r²SCAN run on intermetallic Y4Ni3Ru in P4/mmm finished: ε2^inter(3 eV) = 10, ε2^inter(5 eV) = 11
r²SCAN run on intermetallic BaTl2 in P6_3/mmc finished: ε2^inter(0.5 eV) = 28, ε2^inter(0.75 eV) = 26, ε2^inter(1 eV) = 30, ε2^inter(1.25 eV) = 41, ε2^inter(1.5 eV) = 44, ε2^inter(2 eV) = 22
r²SCAN run on intermetallic Sc4Ni2CuGa in R-3m finished: ε2^inter(0.5 eV) = 115, ε2^inter(0.75 eV) = 33, ε2^inter(1 eV) = 13, ε2^inter(1.25 eV) = 6.9, ε2^inter(1.5 eV) = 5.1, ε2^inter(2 eV) = 7.8
r²SCAN run on Sc5RuAg4 in P4/mmm finished: ε2^inter(0.5 eV) = 51, ε2^inter(0.75 eV) = 18, ε2^inter(1 eV) = 12, ε2^inter(1.25 eV) = 17, ε2^inter(1.5 eV) = 10, ε2^inter(2 eV) = 10